Formula; Symmetry; Case; Theory; Remark; Formation energy ΔEf with the Fermi level at the center of the bandgap [eV]; Equilibrium charge state for a mid-gap Fermi level [e]
monoclinic HfO2; P21/c; Cr on Hf's site, with the pure elements as reservoirs; rev-vdW-DF2 with HSE06 band edges; not checked against measurements; 5.49; -1
LiNbO3-type lithium tantalate; -; substitutional gallium on the lithium site, using elemental reference phases for the atomic chemical potentials; r²SCAN with HSE06 band edges; not checked against measurements; 0.15; 2